r2SCAN+rVV10 gives the band of the rock of CH3 bonded to Si (mixed with the antisymmetric Si-C stretch of CH3 bonded to Si; the 2nd highest in wavenumber of 3 such; 2 modes per cell) at the reacting site before the step O-SiMe3* + AlMe3 → O-AlMe2* + SiMe4 (earlier: SiMe3(NMe2) binds at O-H and loses NMe2 as HNMe2) on (101) surface of α-cristobalite SiO₂ with 4.9 Q³ silanols/nm² (cell area 1.6 nm²) (remark: not checked against measurements) an infrared intensity per cell for polarization perpendicular to the surface of 0.2 km/mol.